Calculated properties

formula, space group, theory, lowest Γ-point phonon frequency excluding acoustic modes (imaginary reported as negative) [1/cm]
Hf2Ru, "P4/mmm, #123", SevenNet-l3i5 (machine-learned potential), 34.75